Simulation summary

Calculations on a neutral vacant carbon site (site 2 of 3) in SnSi5C6 (P-4m2, #115) (supercell of 48 atoms) with LDA (remark: doubtful) yield a net spin moment of the cell of 0.004 μB.
With rVV10, we obtain for iodine replacing sulfur (site 2 of 2) in K2CdSnS4 (C2, #5) (25% I-doped) (remark: doubtful: the moment doesn't fit the electron count, so bands are partly filled on this k-mesh) a net spin moment of the cell of 0.824 μB and a largest spin moment on one atom of 0.239 μB.
Calculations on a neutral vacant mercury site (site 1 of 2) in Hg3ZrSe2Cl6 (P21/c, #14) (supercell of 24 atoms) with LDA yield a net spin moment of the cell of 2 μB and a largest spin moment on one atom of 0.796 μB.
With BLYP, we obtain for Ge substituting for Ga in a sheet of GaSF (1 in 12) a net spin moment of the cell of 1 μB and a largest spin moment on one atom of 0.242 μB.
With HLE17, we obtain for Au substituting for Cu in Rb2NaCuF6 (Fm-3m) (1 in 4) a net spin moment of the cell of 4 μB and a largest spin moment on one atom of 0.990 μB.
With r2SCAN, we obtain for Ge substituting for Se in zinc-blende MgSe (F-43m) (1 in 27) a net spin moment of the cell of 2 μB and a largest spin moment on one atom of 0.736 μB.
With r2SCAN, we obtain for tin replacing scandium in Sc6MoO12 (R-3, #148) (1 in every 18 substituted) a net spin moment of the cell of 1 μB and a largest spin moment on one atom of 0.581 μB.
Calculations on selenium replacing nitrogen in chalcopyrite-type CuPN2 (1 in every 20 substituted) with PBEsol+U yield a net spin moment of the cell of 0.996 μB and a largest spin moment on one atom of 0.176 μB.
With optB88-vdW, we obtain for platinum replacing silver (10-fold site) in SrAgO2 (C2/m, #12) (1 in every 6 substituted) a net spin moment of the cell of 0.998 μB and a largest spin moment on one atom of 0.456 μB.
Calculations on tellurium replacing iodine (site 1 of 2) in RbKSr2I6 (R3, #146) (1 in every 18 substituted) with PBEsol+SOC (remark: doubtful: the moment doesn't fit the electron count, so bands are partly filled on this k-mesh) yield a net spin moment of the cell of 0.676 μB, a largest spin moment on one atom of 0.263 μB and a largest orbital moment on one atom, in size of 0.090 μB.
Calculations on nitrogen replacing oxygen (site 2 of 4) in VP2O7 (P1, #1) (1 in every 28 substituted) with PBEsol (remark: doubtful: it relaxed to a cell whose proportions differ from the given one's by over 8%) yield a net spin moment of the cell of 3 μB and a largest spin moment on one atom of 0.723 μB.
With PBEsol, we obtain for neutral lithium in an interstitial position in K2SrSnCl6 (R3, #146) (supercell of 30 atoms) a net spin moment of the cell of 0.993 μB and a largest spin moment on one atom of 0.335 μB.
Calculations on vanadium replacing zirconium in zirconium trisulphide (ZrS3) (P21/m, #11) (1 in every 8 substituted) with vdW-DF2 yield a net spin moment of the cell of 1 μB and a largest spin moment on one atom of 1.071 μB.
Calculations on indium replacing manganese (6-fold site) in Mn2HfSnO6 (R3, #146) (1 in every 8 substituted) with SOGGA (remark: doubtful: the moment doesn't fit the electron count, so bands are partly filled on this k-mesh) yield a net spin moment of the cell of 4.514 μB and a largest spin moment on one atom of 4.378 μB.
Calculations on vanadium replacing nickel in barium nickel trioxide (BaNiO3) (P63mc, #186) (1 in every 6 substituted) with PBEsol+SOC yield a net spin moment of the cell of 1 μB, a largest spin moment on one atom of 0.553 μB and a largest orbital moment on one atom, in size of 0.030 μB.
Calculations on titanium replacing iodine (site 2 of 4) in NaAuI4O12 (P1, #1) (1 in every 8 substituted) with vdW-DF2 yield a net spin moment of the cell of 1.004 μB and a largest spin moment on one atom of 0.223 μB.
With HSE06, we obtain for a neutral vacant carbon site in YMnC2 (P63/mmc, #194) (supercell of 32 atoms) (remark: doubtful) a net spin moment of the cell of 25.85 μB.
With r2SCAN, we obtain for manganese on a lattice site in 2H-elemental silver (1 in every 36 substituted) (remark: doubtful) a net spin moment of the cell of 4.667 μB.
Calculations on Cu substituting for Cd in Mg2CdZnTe4 (Amm2) (1 in 4) with WC (remark: doubtful) yield a net spin moment of the cell of 0.122 μB and a largest spin moment on one atom of 0.031 μB.
Calculations on gold replacing germanium in scheelite hafnium germanate (1 in every 4 substituted) with PBEsol yield a net spin moment of the cell of 1 μB and a largest spin moment on one atom of 0.322 μB.
With GAM, we obtain for bismuth replacing tin in SnWO5 (C2, #5) (1 in every 4 substituted) (remark: doubtful) a net spin moment of the cell of 0.483 μB and a largest spin moment on one atom of 0.120 μB.
With EV93, we obtain for a neutral vacant bismuth site (8-fold site) in Ba5Bi2O2 (P4/mmm, #123) (supercell of 36 atoms) (remark: doubtful: the moment doesn't fit the electron count, so bands are partly filled on this k-mesh) a net spin moment of the cell of 0.742 μB and a largest spin moment on one atom of 0.014 μB.
With PBEsol, we obtain for Pb substituting for In (6-fold site) in Ba2In2O5 (Ima2) (1 in 8) (remark: doubtful) a net spin moment of the cell of 0.095 μB and a largest spin moment on one atom of 0.016 μB.
With PBEsol, we obtain for a neutral Rb vacancy in Rb2MgZnF6 (P4/mmm) (30-atom cell) a net spin moment of the cell of 0.972 μB and a largest spin moment on one atom of 0.108 μB.